TiCrCSi in R3m, #160 | DFT-r2SCAN (remark: doubtful: it includes the strain energy of another functional's geometry) | heat of formation -0.33 eV/atom
Ag2TaNbO6 in C2, #5 | DFT-PBE | heat of formation -1.96 eV/atom
Zn6STe5 in Cm | DFT-PBE | heat of formation -0.49 eV/atom
Mg6ZnS7 in R-3m, #166 | PBEsol+D3(BJ) (remark: doubtful: it includes the strain energy of another functional's geometry) | heat of formation -1.47 eV/atom
W3MnNi2C in Fd-3m, #227 | DFT-PBE | heat of formation -0.06 eV/atom
MnP-type nickel germanide | DFT-PBE | heat of formation -0.26 eV/atom
La2ScAlN4 in R3m, #160 | DFT (LDA) (remark: doubtful: it includes the strain energy of another functional's geometry) | heat of formation -1.45 eV/atom
AuCuIn4 in I422, #97 | DFT-PBEsol (remark: doubtful: it includes the strain energy of another functional's geometry) | heat of formation -0.08 eV/atom